AlInTe3 in Cm by PBE+D3(BJ) → density 6.005 g/cm³, mean distance to the nearest neighbour 2.772 Å, lattice constant a 7.159 Å, lattice constant b 4.109 Å, lattice constant c 9.862 Å, β of the conventional cell 90.15 °
GdNaO2 in I41/amd by DFT (PBE) → net magnetic moment 1.8 μB per atom
La2OSe2 in P21/c by DFT (PBEsol) → lattice constant a 8.881 Å, lattice constant b 7.395 Å, lattice constant c 7.362 Å, density 6.294 g/cm³, mean distance to the nearest neighbour 2.629 Å, β of the conventional cell 99.59 °
In2Mn3Re3C2 in P-4m2 by r2SCAN meta-GGA (remark: not the ground state) → computed band gap 0.0 eV